First-principles data

Q: What does PBEsol give for Pb substituting for Ga in Sc2InGaO6 in R3 (1 in 4)?
A: The total spin moment per cell is 0.998 μB and the maximum site-projected spin moment is 0.237 μB.

Q: What does LDA give for a B dopant on a Si site in willemite-II Si$_3$N$_4$ in I$\bar{4}$3d (1 out of 12)?
A: The total spin moment per cell is 0.992 μB and the maximum site-projected spin moment is 0.038 μB.